First-principles data

According to DD-PBE0, SnCdHg3S5 (space group R3m) has a computed energy band gap of 0.8 eV. According to PBEsol, Cs₂Li₂Cd₂Se₃S (space group C2) has a V/N of 27 Å3/atom.